Computed values

Calculations on Ca2Sc2Si2O (I4/mmm) (at 300 K) with r²SCAN yield a median free path of the heat carriers of 47 nm, a median group velocity of heat-carrying phonons of 4.0 km s⁻¹ and a median phonon lifetime (heat-carrying modes) of 9.5 ps. Calculations on CaMg$_2$Sb$_2$ (P$\bar{3}$m1) (calculated at 300 K) with r2SCAN+rVV10 yield a median free path of the heat carriers of 49 nm, a median group velocity of heat-carrying phonons of 2.3 km s⁻¹ and a median phonon lifetime (heat-carrying modes) of 19 ps.